Task: estimate the DFT-PBEsol result for lanthanum lead tantalum oxide (LaPb2TaO6) in #87.
Answer: direction-averaged hole mass mh (harmonic mean) 0.638 m₀

Q: What does v2-sregTM give for Sn3ZrS3Se5 in #156?
A: The direction-averaged hole mass mh (harmonic mean) is 0.705 m₀.

Q: What does DFT (r2SCAN) give for MgGeAl2In2O8 in #8?
A: The direction-averaged hole mass mh (harmonic mean) is 1.688 m₀.

Q: What does r2SCAN+D3(BJ) give for In2Ga4TeS3Se2 in Cm (+4.5% shear strain between [010] and [001]) (remark: doubtful)?
A: The direction-averaged hole mass mh (harmonic mean) is 0.813 m₀.

Q: What does GLLB-SC give for RbAlP in C2/m?
A: The direction-averaged hole mass mh (harmonic mean) is 0.581 m₀.

Task: estimate the TM result for TiSHCl in #160 ((0001)-plane biaxial strain: +1.6%, cell clamped out of plane).
Answer: direction-averaged hole mass mh (harmonic mean) 1.111 m₀

Task: estimate the PBEsol+D3(BJ) result for calcium zinc oxide (Ca2ZnO3) in #164.
Answer: direction-averaged hole mass mh (harmonic mean) 0.854 m₀, Voigt–Reuss–Hill shear modulus 71.14 GPa, isotropic Young's modulus in the Voigt–Reuss–Hill (VRH) scheme 183.9 GPa, elastic stiffness c11 242.6 GPa and elastic stiffness c12 115.7 GPa

Task: estimate the rev-vdW-DF2 result for germane in #15 (pressurized to 2 GPa).
Answer: direction-averaged hole mass mh (harmonic mean) 0.851 m₀